Crystal	Case	Functional	Result
transition state for the gas-phase protolysis reaction Pt(CH3)2(CO)2 + HI → Pt(CH3)I(CO)2 + CH4	singlet path	ωB97X-D3(BJ)	Pt-C distance (breaking bond) 2.23 Å; Pt-C Mayer bond order (breaking bond) 0.60; H-I distance (breaking bond) 1.96 Å; H-I Mayer bond order (breaking bond) 0.53; Pt-I distance (forming bond) 3.14 Å; Pt-I Mayer bond order (forming bond) 0.21
transition state of the gas-phase ligand exchange Pt(CH3)2(cod) + GeH4 → PtH(CH3)(cod) + GeH3CH3	singlet path, step 2 of 2; cod: 1,5-cyclooctadiene	ωB97X-D3(BJ)	Pt-C distance (bond that the reaction breaks) 2.41 Å; Pt-C Mayer bond order (bond that the reaction breaks) 0.37; Ge-H distance (bond that the reaction breaks) 2.47 Å; Ge-H Mayer bond order (bond that the reaction breaks) 0.07; Pt-H distance (bond that the reaction forms) 1.62 Å; Pt-H Mayer bond order (bond that the reaction forms) 0.73
gas-phase protolysis PtH(CH3)2Cp + H2 → PtH2(CH3)Cp + CH4	-	ωB97X-D3(BJ)	Pt-C distance (reacting bond in the first reactant) 2.05 Å; Pt-C Mayer bond order (reacting bond in the first reactant) 0.91; Hirshfeld charge on the Pt in the first reactant 0.42 e; H-H distance (reacting bond in the second reactant) 0.76 Å; H-H Mayer bond order (reacting bond in the second reactant) 1.00
gas-phase ligand exchange PtH(MeCp)(CH3)2 + BH3 → PtH2(MeCp)(CH3) + BH2CH3	-	ωB97X-D3(BJ)	Pt-C distance (reacting bond in the first reactant) 2.06 Å; Pt-C Mayer bond order (reacting bond in the first reactant) 0.92; Hirshfeld charge on the Pt in the first reactant 0.41 e; B-H distance (reacting bond in the second reactant) 1.20 Å; B-H Mayer bond order (reacting bond in the second reactant) 0.98; Hirshfeld charge on the B in the second reactant 0.18 e